1. NbS₂Br₂, point defect Te_Br in a sheet, 1 in 12: WC conduction band minimum below the vacuum level 5.14 eV
2. Al₄N₃P in P3m1, trigonal, (112̄0) surface, 8.2 Å film: optB88-vdW conduction band minimum below the vacuum level 3.60 eV
3. RuZnO₄ in P2/c, monoclinic, (0 0 1) surface, 7.5 Å film: DFT (r2SCAN) conduction band minimum below the vacuum level 6.31 eV
4. ilmenite-type SnTiO₃ in R3̄, rhombohedral, 2D sheet, 1 layer: rVV10 conduction band minimum below the vacuum level 3.22 eV
5. Lu2TlF7 in Cmmm, (100) surface, 10.3 Å film: HISS conduction band minimum below the vacuum level 2.06 eV
6. GaTeSiAs in P3m1, trigonal, 2D sheet, 3 layers: r2SCAN+D3(BJ) (remark: doubtful) conduction band minimum below the vacuum level 4.80 eV
7. In₂Ga₂Se₃Te in Pm, monoclinic, 2D sheet, 1 layer: r2SCAN+D3(BJ) (remark: doubtful) conduction band minimum below the vacuum level 4.33 eV
8. Ta₂W₂O₁₁ in R3̄m, rhombohedral, 2D sheet, 1 layer: HSE06+D3(BJ) conduction band minimum below the vacuum level 5.67 eV
9. Na₃Sr₃Sb₂Bi, slab model of the (101̄0) surface, about 14 Å thick (on the ordered crystal's own axes), with Eu for the outermost Sr: HISS conduction band minimum below the vacuum level 2.17 eV
10. KZn₄P₃ in R3̄m, rhombohedral, (112̄0) surface, 6.0 Å film: DFT (PBEsol) conduction band minimum below the vacuum level 3.85 eV
11. InHBr in C2/m, monoclinic, (0 0 1) surface, 17.9 Å film: MVS conduction band minimum below the vacuum level 2.85 eV
12. Ba₂SeH₂ in P3̄m1, trigonal, (101̄1) surface, 6.9 Å film: DFT (PBEsol) conduction band minimum below the vacuum level 1.45 eV
13. CsAsH in C2/m, monoclinic, (0 1 0) surface, 5.6 Å film: DFT (PBEsol) conduction band minimum below the vacuum level 0.95 eV
14. NiAs-type BaO, (101̄0) surface, 9.7 Å film: mBEEF conduction band minimum below the vacuum level 0.86 eV [observed: BaO (Fm-3m): electron affinity 1 eV]
15. Cs₂Zn₂STe₂ in C2/m, monoclinic, (1 1 0) surface, 8.2 Å film: DFT (r2SCAN) conduction band minimum below the vacuum level 1.31 eV
16. KNa2VO4, (100) film, about 14 Å thick (on the ordered crystal's own axes): vdW-DF3-opt2 conduction band minimum below the vacuum level 3.03 eV
17. Ba₂HfO₄ in I4/mmm, tetragonal, (0 0 1) surface, 6.7 Å film: DFT (PBEsol) (remark: doubtful) conduction band minimum below the vacuum level 1.16 eV
18. Cs₃H₂F in I4/mmm, tetragonal, (1 0 0) surface, 6.5 Å film: DFT (PBEsol) conduction band minimum below the vacuum level 1.06 eV
19. TiMnO₄ in P2/c, monoclinic, (0 0 1) surface, 7.3 Å film: r2SCAN+rVV10 (remark: not the ground state) conduction band minimum below the vacuum level 6.01 eV
20. Rb2PdI6 in I4/m, (101) surface, 6.3 Å film: DFT (PBEsol) conduction band minimum below the vacuum level 5.08 eV
21. EuZnSbF in P4/nmm, tetragonal, (1 0 0) surface, 8.5 Å film: DFT (PBEsol) conduction band minimum below the vacuum level 2.84 eV
22. BaLaNiRuO₆ in I4̄, tetragonal, (1 0 0) surface, 11.1 Å film: hybrid DFT (HSE06) conduction band minimum below the vacuum level 4.19 eV
23. NaScS₂ in R3̄m, rhombohedral, (112̄0) surface, 5.6 Å film: HISS conduction band minimum below the vacuum level 2.70 eV
24. PdSeO3, neutral Pd-on-Se antisite in a sheet, 40-atom cell: HISS conduction band minimum below the vacuum level 4.88 eV